DFT results

compound  system  theory  remark  result
the reaction SiClOCH3* → CH3O* + SiCl* on Si-terminated TaSi2(10-12)  -  RPBE//rev-vdW-DF2  -  activation barrier relative to the adsorbed reactant 0.01 eV
dissociation of adsorbed CH2CHCHC into adsorbed CHCHCHC and H on Ni(111)  -  optB88-vdW//rev-vdW-DF2  the same calculation in rev-vdW-DF2 missed its lab check  activation barrier relative to the adsorbed reactant 0.74 eV
dissociation step *CH3CH → *CH3 + *CH on the (0001) facet of Ru  -  r2SCAN+rVV10//rev-vdW-DF2  the same calculation in rev-vdW-DF2 missed its lab check  activation barrier relative to the adsorbed reactant 0.93 eV
elementary step CHCHCHC* → CHCHC* + CH* over (Ni,Si)-terminated NiSi(010) indexed with b < a < c  -  optB88-vdW//rev-vdW-DF2  the same calculation in rev-vdW-DF2 missed its lab check; the surface itself rearranges  activation barrier relative to the adsorbed reactant 1.82 eV
Ta(CH3O)3(NH2)* decomposition to Ta(CH3O)3* and NH2* over the N-terminated (10-11) facet of epsilon-TaN  -  r2SCAN+rVV10//rev-vdW-DF2  the same calculation in rev-vdW-DF2 missed its lab check  activation barrier relative to the adsorbed reactant 0.89 eV
the reaction Al(N(CH3)2)F2* → Al(N(CH3)2)F* + F* on Al-terminated RuAl(100)  -  RPBE//rev-vdW-DF2  -  activation barrier relative to the adsorbed reactant 1.12 eV; transition-state energy referenced to the vapour-phase reactant -0.82 eV
the reaction HCOOH* → HCO* + OH* on W(110)  -  r2SCAN+rVV10//rev-vdW-DF2  the same calculation in rev-vdW-DF2 missed its lab check  activation barrier relative to the adsorbed reactant 0.27 eV; transition-state energy referenced to the vapour-phase reactant -1.85 eV
elementary step HCN* → CH* + N* on C-covered Ir(111) with 3.9 preadsorbed C atoms per nm²  1.03 nm² surface supercell  rev-vdW-DF2  this method missed its lab check on clean surfaces' barriers; the barrier may be too high, as the path starts above the reactants' lowest state; the layer rearranges into a higher form than its reference, and a lower one may exist; the search may have missed a lower arrangement of the layer  activation barrier relative to the adsorbed reactant 1.48 eV; activation energy of the reverse reaction from the separately adsorbed products 1.72 eV; transition-state energy referenced to the vapour-phase reactant 0.45 eV; ETS(covered) − ETS(clean), both relative to the gas phase 1.01 eV
CH3N(ads) → CH3(ads) + N(ads) on HfSi(210) (Si termination, b < c < a setting)  -  optB88-vdW//rev-vdW-DF2  the same calculation in rev-vdW-DF2 missed its lab check  activation barrier relative to the adsorbed reactant 1.64 eV
dissociation of adsorbed IrH(PF3) into adsorbed Ir(PF3) and an adsorbed H atom on Si-terminated IrSi(011) (axes b < a < c)  -  r2SCAN+rVV10//rev-vdW-DF2  the same calculation in rev-vdW-DF2 missed its lab check  activation barrier relative to the adsorbed reactant 0.89 eV
dissociation of adsorbed SiF3 into adsorbed SiF2 and F on Mo(321)  -  optB88-vdW//rev-vdW-DF2  the same calculation in rev-vdW-DF2 missed its lab check  activation barrier relative to the adsorbed reactant 0.23 eV
the reaction SiCH3* → CH3* + Si* on Si-terminated C54-TiSi2(111)  -  RPBE//rev-vdW-DF2  the surface itself rearranges  activation barrier relative to the adsorbed reactant 1.27 eV
breakdown of CHCC already adsorbed on Al/Rh-terminated RhAl(110) into CH* and C2*  -  optB88-vdW//rev-vdW-DF2  the same calculation in rev-vdW-DF2 missed its lab check  activation barrier relative to the adsorbed reactant 1.44 eV
reaction Rh(C2H4)2(Cp)* → Rh(cyclo[CCHCHCHCH])(C2H4)2* + H* on Rh(111) precovered with 10.2 O per nm²  1.57 nm² surface supercell  rev-vdW-DF2  this method missed its lab check on clean surfaces' barriers; includes a transfer of charge that depends on the cell, and is probably overstated  activation barrier relative to the adsorbed reactant 0.57 eV
Ti(CH2)Cl3 dissociation into TiCl3 and CH2 on the Al-terminated (110) surface of γ-TiAl  -  rev-vdW-DF2  this method missed its lab check; the saddle has no imaginary mode on a rigid slab  activation barrier relative to the adsorbed reactant 0.28 eV
adsorbed acetylacetonate decomposing to CH3CCHC(CH3)O* + O* on an Al/Co-terminated CoAl(110) slab  acac: acetylacetonate  RPBE//rev-vdW-DF2  -  activation barrier relative to the adsorbed reactant 0.53 eV